DFT results

We ran r²SCAN on tetragonal CrRu5Si4 (space group #123) and found that its avg. Bader charge (Cr) is 0.83 e, its avg. Bader charge (Ru) is -0.82 e and its avg. Bader charge (Si) is 0.82 e.
We ran r²SCAN+rVV10 on orthorhombic Y5Au2Te2 (space group #64) and found that its avg. Bader charge (Y) is 1.65 e, its avg. Bader charge (Au) is -2.55 e and its avg. Bader charge (Te) is -1.58 e.
We ran r²SCAN on SrPd5P2 (space group Immm) and found that its avg. Bader charge (Sr) is 1.44 e, its avg. Bader charge (Pd) is -0.20 e and its avg. Bader charge (P) is -0.23 e.
When SrFeCoP2 (space group I-4m2) is calculated with r²SCAN, the avg. Bader charge (Sr) is 1.42 e, the avg. Bader charge (Fe) is 0.26 e, the avg. Bader charge (Co) is 0.07 e and the avg. Bader charge (P) is -0.87 e.
When Sr2Ir3CuAs4 (space group P-4m2) is calculated with r²SCAN, the avg. Bader charge (Sr) is 1.41 e, the avg. Bader charge (Ir) is -0.72 e, the avg. Bader charge (Cu) is 0.18 e and the avg. Bader charge (As) is -0.21 e.
We ran r²SCAN on orthorhombic CeAsS (space group #62) and found that its avg. Bader charge (Ce) is 1.79 e, its avg. Bader charge (As) is -0.52 e and its avg. Bader charge (S) is -1.26 e.
When orthorhombic K2SnF6·H2O (space group #70) is calculated with r²SCAN, the avg. Bader charge (K) is 0.91 e, the avg. Bader charge (Sn) is 2.82 e, the avg. Bader charge (O) is -1.17 e, the avg. Bader charge (H) is 0.58 e and the avg. Bader charge (F) is -0.78 e.
When Ag3CuCl4 (space group I-42m) is calculated with r²SCAN+rVV10, the avg. Bader charge (Ag) is 0.60 e, the avg. Bader charge (Cu) is 0.66 e and the avg. Bader charge (Cl) is -0.61 e.
We ran r²SCAN on Ba2PtIn6 (space group P-3m1) and found that its avg. Bader charge (Ba) is 1.14 e, its avg. Bader charge (Pt) is -1.31 e and its avg. Bader charge (In) is -0.16 e.
When cubic LiRh2Ge (space group #225) is calculated with r²SCAN, the avg. Bader charge (Li) is 0.84 e, the avg. Bader charge (Rh) is -0.60 e and the avg. Bader charge (Ge) is 0.36 e.
When Sr2Rh2As2N (space group C2/m) is calculated with r²SCAN, the avg. Bader charge (Sr) is 1.42 e, the avg. Bader charge (Rh) is -0.12 e, the avg. Bader charge (As) is -0.65 e and the avg. Bader charge (N) is -1.29 e.
When BaMn3Fe3O11 (space group Cmcm) is calculated with r²SCAN+U, the avg. Bader charge (Ba) is 1.61 e, the avg. Bader charge (Mn) is 1.95 e, the avg. Bader charge (Fe) is 1.90 e and the avg. Bader charge (O) is -1.20 e.
We ran r²SCAN+rVV10 on trigonal RbCdAsCl6 (space group #149) and found that its avg. Bader charge (Rb) is 0.89 e, its avg. Bader charge (Cd) is 1.23 e, its avg. Bader charge (As) is 1.38 e and its avg. Bader charge (Cl) is -0.58 e.
When hexagonal Mg3IrSn3 (space group #194) is calculated with r²SCAN, the avg. Bader charge (Mg) is 1.53 e, the avg. Bader charge (Ir) is -3.46 e and the avg. Bader charge (Sn) is -0.37 e.
We ran r²SCAN on monoclinic Ca2TeO5 (space group #14) and found that its avg. Bader charge (Ca) is 1.62 e, its avg. Bader charge (Te) is 3.43 e and its avg. Bader charge (O) is -1.33 e.
We ran r²SCAN+rVV10 on monoclinic Na3InS3 (space group #15) and found that its avg. Bader charge (Na) is 0.85 e, its avg. Bader charge (In) is 1.30 e and its avg. Bader charge (S) is -1.29 e.